Calculated properties

Compound  Space group  System  Theory  Remark  Result
α-quartz SiO2  P3221  P on Si's site next to a vacancy of O, charge 0, spin 1/2, about C1 symmetry, nucleus: O with 2 Si at 1.61 to 1.64 Å, 1.64 Å from the atom with the most spin, the lower in isotropic coupling's size of 2 such  DD-PBE0 on HSE06 geometries  -  ¹⁷O A_iso -38.6 MHz; electron–nuclear dipolar coupling constant T for ¹⁷O (A∥ = A_iso + 2T) -2.70 MHz; eQV_zz/h at the ¹⁷O nucleus -5.66 MHz; local spin population from Voronoi analysis 0.018 electrons
monoclinic HfO2  P21/c  Mo on Hf's site, charge +1, spin 1/2, about C1 symmetry, nucleus: O with 1 Mo at 2.05 Å and 3 Hf at 2.18 to 2.29 Å, 2.05 Å from the atom with the most spin  r²SCAN on HSE06 geometries  in a test radical the isotropic part was over 25% off the all-electron value  ¹⁷O A_iso -1.40 MHz; electron–nuclear dipolar coupling constant T for ¹⁷O (A∥ = A_iso + 2T) -3.44 MHz
α-aluminium oxide  -  complex of a germanium atom occupying an aluminum lattice site and a hydrogen interstitial defect, charge +1, spin 1/2, about C1 symmetry, nucleus: O with 3 Al at 1.85 to 1.99 Å and 1 Ge at 1.93 Å, 1.93 Å from the atom with the most spin  PBEsol on HSE06 geometries  this charge is never the stable one  ¹⁷O A_iso -129 MHz; electron–nuclear dipolar coupling constant T for ¹⁷O (A∥ = A_iso + 2T) -19.3 MHz; local spin population from Voronoi analysis 0.122 electrons
β-Ga2O3  C2/m  Cu on Ga's site, charge +1, spin 3/2, on the Ga site with 6 O at a mean 2.00 Å, about Cs symmetry, nucleus: O with 3 Ga at 1.86 to 2.08 Å and 1 Cu at 2.03 Å, 2.03 Å from the atom with the most spin, mean of 2 alike  HSE06  -  ¹⁷O A_iso -15.8 MHz; electron–nuclear dipolar coupling constant T for ¹⁷O (A∥ = A_iso + 2T) -7.77 MHz; eQV_zz/h at the ¹⁷O nucleus -2.68 MHz; asymmetry parameter η 0.49; local spin population from Voronoi analysis 0.126 electrons; N_s↑ − N_s↓ in the atom's PAW sphere 0.006 electrons